Formula & Case & Theory & Bader charge of the reacting W atom at the transition state [e] & Bader charge of the reacting Ta atom at the transition state [e] & Bader charge of the reacting N atom at the transition state [e] \\
\hline
bare W(110) & reaction Ta(NMe2)5 → Ta(NMe2)4* + NMe2* (Ta(NMe2)5 = pentakis(dimethylamido)tantalum) at a full inhibitor layer of aniline (bound by aniline → C6H6N* + ½ H2; 2.0 per nm²), 1.48 nm² cell & r2SCAN+rVV10 & 0.30 & 2.50 & -1.16 \\